Simulation summary

the gas-phase dissociative electron attachment e⁻ + AlH2(NMe3) → AlH(NMe3)⁻ (as loosely held pieces) + H
functional: r2SCAN-D4//ωB97X-D3(BJ)
remark: not checked against measurements
thermochemical threshold energy at 0 K: 2.96 eV

gas-phase dissociative ionization e⁻ + ZnMe2(NH3) → ZnMe2⁺ + NH3 + 2 e⁻
functional: ωB97M-V//ωB97X-D3(BJ)
remark: not checked against measurements
thermochemical threshold energy at 0 K: 9.30 eV